Computed values

Q: What does PBE+D3(BJ) give for CdI2-type hafnium diselenide (-1.5% uniaxial strain along [11-20], other dimensions held) (remark: without LO-TO splitting)?
A: The highest zone-center phonon frequency is 224 cm-1.

Q: What does Stillinger-Weber (force field) give for Cd7SeSTe5 (space group Cm) (remark: without LO-TO splitting)?
A: The highest zone-center phonon frequency is 341 cm-1.

Task: estimate the PBEsol result for SnSi11 (space group P-4m2) (remark: without LO-TO splitting).
Answer: highest zone-center phonon frequency 495 cm-1

Q: What does MACE-MPA-0 (machine-learned potential) give for SnCSiO6 (space group P2) (remark: without LO-TO splitting)?
A: The highest zone-center phonon frequency is 1114 cm-1.